[RPA@PBEsol] ordered FeSn0.5Si1.5 (I4mm, no. 107) (remark: doubtful: it includes the strain energy of another functional's geometry): energy of mixing from FeSi2 and FeSn2 in the P4/mmm structure = 104.3 meV/atom